Computed values

We ran r2SCAN on Mo2C in R-3m and found that its DOS within ~0.2 eV of E_F is 0.520 states/eV per atom and its average band velocity magnitude at E_F is 5.584 10⁵ m/s.